DFT results

According to r2SCAN+rVV10, the reaction MoO2Cl2 → MoO2Cl* + Cl* at a full inhibitor layer of aniline (bound by aniline → C6H6N* + ½ H2; 3.5 per nm²), less one molecule per cell, on O-precovered W(110) (θ = 0.5 ML, threefold hollows, 2×1 structure) (1.70 nm² cell) (remark: an unconfirmed saddle) has a Bader charge of the reacting W atom at the transition state of 0.50 e, a Bader charge of the reacting Mo atom at the transition state of 1.88 e and a Bader charge of the reacting Cl atom at the transition state of -0.59 e.